Simulation summary

* tetragonal Bi2PdAc (space group P4/nmm): DFT-r2SCAN V/N 29.6 Å3/atom
* α-Pd3Mg: DFT-r2SCAN formation energy from the elements -0.47 eV/atom
* Bi2ZnTiO6 (space group I4mm): r²SCAN+rVV10 density 7.96 g/cm³, energy relative to competing phases 49 meV per atom, cohesive energy per atom 4.88 eV/atom
* HfTaAl6 (space group P4/mmm): DFT-r2SCAN density 6.63 g/cm³, energy relative to competing phases 8 meV per atom, cohesive energy per atom 4.88 eV/atom, electronic DOS g(EF) 0.20 per eV per atom